Calculated properties

formula	system	method	remark	result
(0001) face of beta-Si3N4 carrying 6.0 OH and 6.0 NH groups per square nanometer	etch step (*N)2(*NH)Si(OH) + HF(g) + NH3(g) → (*N)2(*NH)SiF + H2O(g) + NH3(g) (HF replacing OH, with NH3 as the proton's relay), 1.50 nm² slab model	r2SCAN+rVV10	not checked against measurements; a proton is already shared or passed in the adsorbed state; the surface is metastable, as it has a lower form	co-adsorption energy of both molecules before reaction (negative if bound) -1.58 eV
α-cristobalite SiO2(101) at a single-silanol coverage of 4.9 groups/nm²	etch step (*O)3SiF + HCl(g) + H2O(g) → (*O)2SiClF + *OH + H2O(g) (HCl breaking the Si-O back bond, with H2O as the proton's relay), 1.63 nm² slab model	HSE06-D3(BJ)//r2SCAN+rVV10 with a CCSD(T) cluster correction	not checked against measurements; a proton is already shared or passed in the adsorbed state	co-adsorption energy of both molecules before reaction (negative if bound) -1.11 eV
H-covered Si(110) with one adatom bound to each topmost Si	etch step (*Si)(*SiH)2SiH + H2O(g) + NH3(g) → (*Si)(*SiH)2Si(OH) + H2(g) + NH3(g) (H2O replacing H, with NH3 as the proton's relay), 1.25 nm² slab model	RPBE//r2SCAN+rVV10	not checked against measurements	co-adsorption energy of both molecules before reaction (negative if bound) -0.13 eV; reaction energy (from the separated reactants to the separated products) -0.37 eV; reaction energy (from the separated reactants to the adsorbed products, before desorption) -0.37 eV; desorption energy of both gaseous products 0.00 eV
fluorinated β-Ga2O3(010), with 2.9 terminal F and 8.7 bridging F per nm²	etch step *GaF2 + *O + HF(g) + H2O(g) → *GaF2-F + *O-H + H2O(g) (HF splitting its H-F bond over GaF2 and O, with H2O as the proton's relay), at a site with one Ga that starts bonded to F at 1.75, F at 1.99, O at 1.87, O at 1.87 and O at 2.05 Å, 1.37 nm² cell	HSE06-D3(BJ)//r2SCAN+rVV10	not checked against measurements; the surface is metastable, as it has a lower form	co-adsorption energy of both molecules before reaction (negative if bound) -2.42 eV; reaction energy (from the separated reactants to the separated products) -0.38 eV
H-covered Ge(111) with one adatom bound to each topmost Ge	etch step (*Ge)GeCl3 + HF(g) + H2O(g) → *GeH + GeCl3F(g) + H2O(g) (HF breaking the last Ge-Ge back bond, with H2O as the proton's relay), 1.25 nm² slab model	RPBE//r2SCAN+rVV10	not checked against measurements	co-adsorption energy of both molecules before reaction (negative if bound) -0.27 eV; reaction energy (from the separated reactants to the separated products) -0.01 eV; reaction energy (from the separated reactants to the adsorbed products, before desorption) 0.23 eV; desorption energy of both gaseous products -0.24 eV